Computed values

| Formula | Symmetry | Case | Functional | Result |
|---|---|---|---|---|
| Tl₂Se₂O₅ | No. 1 | neutral O vacancy (V_O) (site 2 of 5), 27-atom supercell | B3LYP | theoretical widest gap near the Fermi level 3.587 eV; theoretical gap between filled and empty levels 3.587 eV |
| (110) Cs₄TlCl₅ surface | No. 79 | t_film = 22.7 Å | N12 | ionization potential 4.84 eV |